| Crystal | Symmetry | Case | Functional | Remark | Result |
|---|---|---|---|---|---|
| Zr2InMg | P4/mmm | constrained to the Zr2InAl lattice | DFT (LDA) | - | DOS within ~0.2 eV of EF 0.790 states/eV per atom; average Fermi velocity 3.485 10⁵ m/s |
| Ag2InAlTe4 | I-4 | - | PET-OMat-S+D3(BJ) (machine-learned potential) | - | lowest zone-center optical phonon frequency (negative if imaginary) 22.11 cm^-1; isotropic average of the lattice thermal conductivity tensor at 300 K 1.092 W/m·K; phonon thermal conductivity κph in the plane normal to c at 300 K 1.150 W/m·K; κph ∥ c at 300 K 0.977 W/m·K; lattice thermal conductivity (κxx + κyy + κzz)/3 at 300 K with one isotope per element 1.095 W/m·K |
| Pd10ZnHg | C2/m | - | MACE-MPA-0 (machine-learned potential) | - | formation energy from the elements -0.15 eV atom⁻¹ |
| BeZn3S4 | P-43m | - | PET-OMat-S (machine-learned potential) | - | V/N 18.6 Å3/atom |
| Ga3Al3P2As4 | P3m1 | - | DFT-r2SCAN | - | conduction-band effective mass 0.18 mₑ |
| D03 Fe3Ga | Fm-3m | under 2 GPa pressure | DFT-HSE06 | - | magnetic moment per atom 2.20 μB/atom |
| CaAg2SiSTe3 | Cm | - | DFT-r2SCAN | - | V/N 29.4 Å3/atom |
| K2YBiTe4 | P2/m | - | DFT-PBEsol | doubtful | conduction-band effective mass 0.21 mₑ |
| VH4O2Br2 | C2/m | - | DFT-HSE06 | not the ground state | largest atomic spin magnetic moment 2.219 Bohr magnetons |
| SrSnO3 | R-3 | - | optB88-vdW | - | formation energy from the elements -2.48 eV atom⁻¹ |
| Fr2MnI2Cl4 | I4/mmm | -0.5% (001) biaxial strain | DFT-PBEsol | doubtful: the gap is so narrow that the bands may be crossed or inverted | computed bandgap 0.12 eV |
| gamma-TiCu | P4/nmm | +1.2% biaxial strain in the (100) plane | DFT-r2SCAN | - | DOS within ~0.2 eV of EF 0.591 states/eV per atom; average Fermi velocity 3.906 10⁵ m/s; strain energy per atom 2.353 meV/atom; average in-plane stress (σxx + σyy)/2 (tensile > 0) 2.045 GPa |
| TiWC | Pmn21 | - | DFT (LDA) | - | formation energy from the elements -0.54 eV atom⁻¹ |
| Sb2S2Se | R-3m | - | rVV10 | - | G_Hill 22.74 GPa; isotropic Young's modulus in the Voigt–Reuss–Hill (VRH) scheme 57.09 GPa; elastic stiffness constant C11 88.77 GPa; elastic stiffness constant C12 29.48 GPa; elastic stiffness constant C13 23.00 GPa |
| Cu3HgAl8 | Pm-3m | - | DFT-HSE06 | doubtful | DOS within ~0.4 eV of EF 0.246 states/eV per atom; enthalpy of mixing ΔH_mix from the Fm-3m end members HgAl2 and CuAl2 2.039 meV/atom |
| KYS2 | P-3m1 | on the lattice of KBiS2 | DSH | - | computed direct band gap 4.969 eV |